First-principles data

[RPBE] O diffusion along the coincidence interface of Ru(0001) with N-terminated TiN(111), matched at 16:13 surface cells, rotated by 13.9°, TiN strained by 0.3% and 0.3% (remark: the same calculation in r2SCAN missed its lab check; an idealized interface; some host atoms leave their sites in the lowest form): relative energy of interstitial O, referenced to the most stable O state there = 0.80 eV